formula; system; theory; remark; surface stress along the cell's 5.04 Å edge (positive if tensile) [N/m]; surface stress perpendicular to the cell's 5.04 Å edge (positive if tensile) [N/m]; magnitude of the shear surface stress along the cell's 5.04 Å edge [N/m]
isolated slab with 6 metal-atom layers built from bulk ferroelectric Pca21 Hf₀.₅Zr₀.₅O₂ in the (001) orientation; polar axis along c, alternating Hf and Zr planes, 3 H₂O adsorbed on each surface and 1 H⁺ transferred from the positive to the negative surface per 26 Å² cell; r²SCAN+rVV10; not checked against measurements; 0.00; -1.54; 0.45
c-HfO₂ (100) slab in vacuum (Fm-3m, 5 cation layers); no adsorbates, symmetry imposed; r²SCAN+rVV10; "not checked against measurements; keeps its phase only while its symmetry is held"; 3.79; 3.79; 6.55